First-principles data

wurtzite ZnO, Se(O) center, charge +1, spin 1/2, about C1 symmetry, nucleus: O with 4 Zn at 1.92 to 2.00 Å, 3.28 Å from the atom with the most spin by r2SCAN on HSE06 geometries (remark: rough, as it's sensitive to the k-mesh; in a test radical the isotropic part was over 25% off the all-electron value) → Fermi contact hyperfine coupling a_iso of ¹⁷O -3.33 MHz, electron–nuclear dipolar coupling constant T for ¹⁷O (A∥ = A_iso + 2T) -3.88 MHz
amorphous In-Zn-O with In:Zn = 1:3, O atom (bonded to 3 In and 1 Zn at 2.02 to 2.45 Å), melt-quench model no. 1, without defects by HSE06 on r2SCAN geometries (remark: such values missed their lab check; a learned potential made the glass) → NQCC C_Q for ¹⁷O 4.32 MHz